Simulation summary

1. zinc-blende BN, point defect Mn_{B}, charge +2, spin 1, about Td symmetry, nucleus: B with 4 N at 1.56 to 1.57 Å, 3.63 Å from the atom with the most spin, mean of 6 alike: PBEsol on HSE06 geometries isotropic ¹¹B hyperfine coupling a 0.20 MHz, axial ¹¹B hyperfine coupling b (A∥ = a + 2b) 0.58 MHz, quadrupole coupling eQVzz/h of ¹¹B -0.23 MHz, net spin on the atom (in its Voronoi cell) 0.000 electrons